DFT results

We ran r2SCAN+rVV10 on B1 Ba1 Na1 S3 (C2/m) and found that its ρ_calc is 3.28 g/cc, its E_hull (compound itself excluded from the hull) is -26 meV per atom and its E_coh is 4.63 eV atom⁻¹.
We ran r2SCAN+rVV10 on Ag1 Hf1 Rb1 Te3 (P2_1/m) and found that its ρ_calc is 6.57 g/cc, its E_hull (compound itself excluded from the hull) is -17 meV per atom and its E_coh is 3.94 eV atom⁻¹.
We ran r²SCAN on Ag2 Mg1 S1 Se3 Si1 (Cm) and found that its ρ_calc is 4.61 g/cc, its E_hull (compound itself excluded from the hull) is 53 meV per atom and its E_coh is 3.47 eV atom⁻¹.
When ScZr3N4 (Pm-3m) is calculated with r²SCAN, the ρ_calc is 6.55 g/cc, the E_hull (compound itself excluded from the hull) is 5 meV per atom, the E_coh is 7.06 eV atom⁻¹ and the density of states at the Fermi energy is 0.28 per eV per atom.
When Ce1 Cr1 Ge3 (P6_3/mmc) is calculated with r²SCAN, the ρ_calc is 7.07 g/cc, the E_hull (compound itself excluded from the hull) is -8 meV per atom, the E_coh is 4.29 eV atom⁻¹ and the density of states at the Fermi energy is 0.34 per eV per atom.
When Mn1 S4 Zn3 (I-42m) is calculated with r²SCAN, the ρ_calc is 3.91 g/cc, the E_hull (compound itself excluded from the hull) is 16 meV per atom and the E_coh is 3.43 eV atom⁻¹.
When tetragonal MnV2O4 (I4_1/amd) is calculated with r²SCAN, the ρ_calc is 4.82 g/cc and the E_coh is 5.90 eV atom⁻¹. Measurements on MnV2O4 (cubic spinel, Fd-3m) find a density of 4.74 g/cm³ (X-ray density).
When B2 N3 Th3 (Cmmm) is calculated with r2SCAN+rVV10, the ρ_calc is 10.97 g/cc.
When Mg1 N2 Ti1 (R-3m) is calculated with r²SCAN, the ρ_calc is 4.26 g/cc, the E_hull (compound itself excluded from the hull) is -119 meV per atom and the E_coh is 5.56 eV atom⁻¹.
We ran r²SCAN on Ca6 N1 Zn2 (Fm-3m) and found that its ρ_calc is 2.61 g/cc, its E_hull (compound itself excluded from the hull) is 33 meV per atom, its E_coh is 2.63 eV atom⁻¹ and its density of states at the Fermi energy is 0.60 per eV per atom.
We ran r2SCAN+rVV10 on Bi2 Pb2 Po2 S3 (P-3m1) and found that its ρ_calc is 8.27 g/cc, its E_hull (compound itself excluded from the hull) is 1 meV per atom and its E_coh is 3.25 eV atom⁻¹.
When Mg2Ge2As3P (C2) is calculated with r²SCAN, the ρ_calc is 3.89 g/cc, the E_hull (compound itself excluded from the hull) is 12 meV per atom and the E_coh is 3.26 eV atom⁻¹.